{"compound": "RbHS", "space_group": "R3m", "system": "at 3 GPa", "method": "DFT-PBEsol", "relative enthalpy ΔH vs. the Cmcm polymorph [meV atom⁻¹]": 15.53}